DFT results

crystal & system & functional & remark & defect-induced initial-state O 1s CLS of a single atom at 3.5 Å from the centre of the defect [eV] & defect-induced initial-state Al 2p CLS of a single atom at 3.6 Å from the centre of the defect [eV] \\
\hline
Al$_2$SiO$_5$-covered GaN(0001) & N dangling bond (backed by three Ga) with O in place of the N (charge 0; 1.2 Å into the GaN from the interface at the N face (000-1) of GaN; nearest its centre are O at 0.0 Å, Ga at 1.9 Å and Ga at 1.9 Å) in a stack & PBEsol on HSE06 geometries & atoms' shifts narrowly missed their lab check; one small model of the interface & -0.09 & -0.04 \\